Simulation summary

compound, system, functional, remark, harmonic wave number of the lowest-energy mode in the band [cm-1], harmonic wavenumber of the highest mode in the band [cm-1]
clean Si(111) surface in its 2×2 reconstruction with adatoms, "band of the bend of SiH bonded to three Si (2 modes per cell) at the reacting site after the step AsH3(g) → AsH2* + H* (at an adatom and the nearest rest atom (bare Si and bare Si)), 1.5 nm² surface cell", r2SCAN+rVV10, the product may have lower forms, 626, 631
"hydroxylated α-cristobalite SiO2(101) (single silanols, 4.9 OH/nm²)", "band of the Si-O stretch of OH bonded to Si (mixed with the bend of OH bonded to Si; motion of the slab's own bonds; 5 modes per cell) at the reacting site before the step O-H* + Ru(EtCp)(dmpd) → O-Ru(dmpd)* + EtCpH (dmpd = 2,4-dimethylpentadienyl), 1.6 nm² surface cell", r2SCAN+rVV10, such values missed their lab check in r2SCAN+rVV10, 891, 957
"hydroxylated α-Al2O3(0001), with 15.3 bridging OH per nm²", "band of the bend of OH bonded to two Al (mixed with the Al-O stretch of O bonded to two Al and Zn; the 3rd highest in wavenumber of 4 such; 4 modes per cell) at the reacting site after the step O-SiMe3* + ZnEt2 → O-ZnEt* + SiMe3Et (earlier: SiMe3(NMe2) binds at O-H and loses NMe2 as HNMe2), 1.4 nm² cell", r2SCAN+rVV10, "such values missed their lab check in r2SCAN+rVV10; the product may have lower forms; less sure, as it couples to atoms that were held", 797, 818
"Ru(0001), with a quarter layer of O in hcp hollows (2×2)", "band of the Ru-O stretch of O bonded to Hf and three Ru (3 modes per cell) at the reacting site after the step Hf(NMe2)4 → Hf(NMe2)3* + NMe2*, 1.0 nm² cell", r2SCAN+rVV10, such values missed their lab check in r2SCAN+rVV10; the product may have lower forms, 463, 500
"iridium(111) carrying a quarter monolayer of oxygen in fcc hollows, (2×2)", "band of the C-C stretch of CH bonded to two C and Ru (mixed with the bend of CH bonded to two C and Ru; the higher in wavenumber of 2 such; 4 modes per cell) at the reacting site after the step RuCp2 → C10H9Ru* + H* (RuCp2 dissociates at a C-H bond of a ring), 1.0 nm² surface cell", r2SCAN+rVV10, such values missed their lab check in r2SCAN+rVV10; the product may have lower forms, 1366, 1409